DFT results

Calculations on Ni₄Ti (space group No. 87) with MACE-MPA-0 (machine-learned potential) yield a single-crystal elastic constant C44 of 103.7 GPa, a polycrystalline Poisson's ratio ν (Hill average) of 0.320, a longitudinal sound speed in the polycrystalline material of 5.718 km/s, a polycrystalline shear wave velocity of 2.941 km/s and a θD from elastic constants of 432.2 K.

Calculations on Al₃RuNb₂ (space group No. 194) with GGA-PBEsol yield a single-crystal elastic constant C44 of 107.8 GPa, a largest normal-mode wavenumber at the simulation cell's Brillouin-zone center of 525.3 cm⁻¹, a polycrystalline Poisson's ratio ν (Hill average) of 0.274, a longitudinal sound speed in the polycrystalline material of 6.751 km/s, a polycrystalline shear wave velocity of 3.769 km/s and a θD from elastic constants of 503.8 K.